Computed values

Randomly placed Nb atoms on Ti sites in TiSi2 (space group Fddd) (6.2 per 100 lattice sites, or 19% of the Ti sites) was studied in PBEsol, where its smallest nearest-neighbour separation between niobium atoms equals 3.18 angstrom, its shortest Nb–Ti distance equals 3.17 angstrom, its shortest Nb–Si distance equals 2.56 angstrom, its smallest nearest-neighbour separation between titanium atoms equals 3.17 angstrom, its shortest Ti–Si distance equals 2.52 angstrom and its smallest nearest-neighbour separation between silicon atoms equals 2.49 angstrom.